At the PBE+D3(BJ) level, ZnCu₂P₂ (space group I4/mmm, no. 139) shows a near-Fermi-level density of states (DOS, window half-width ≈ 0.2 eV) of 0.311 states/eV per atom.

According to GGA-PBEsol, Ta₂CrV₂N₅ (space group P3m1, no. 156) (ε_[0001] = +0.5%, uniaxial) has a near-Fermi-level density of states (DOS, window half-width ≈ 0.2 eV) of 0.247 states/eV per atom, an E(ε) − E(0) of 0.563 meV atom⁻¹ and a uniaxial stress (+ tensile, − compressive) of 4.112 GPa.

According to LAK, IrPtNi₂Si₄ (space group Pm, no. 6) (ε_[001] = +1%, uniaxial) has a near-Fermi-level density of states (DOS, window half-width ≈ 0.2 eV) of 0.260 states/eV per atom.

At the MS2 level, PbCdS₂ (space group P4/mmm, no. 123) (at 6 gigapascals) shows a near-Fermi-level density of states (DOS, window half-width ≈ 0.2 eV) of 0.118 states/eV per atom.